MgZn3Se4 [P-43m, No. 215], Mo incorporated on the Mg sublattice (MoMg), an ordered alloy / r2SCAN with HSE06 band edges (remark: such peaks were too low in GaN) / photoluminescence peak energy for radiative recombination of a conduction-band electron with the defect in charge state +2 1.04 eV
Mg3CdTe4 [P-43m], N on Te's site, an ordered alloy / r2SCAN+rVV10 with HSE06 band edges + a polaron self-interaction correction (remark: such peaks were too low in GaN; this method missed its lab check on levels) / photoluminescence peak energy for radiative recombination of a conduction-band electron with the defect in charge state 0 1.93 eV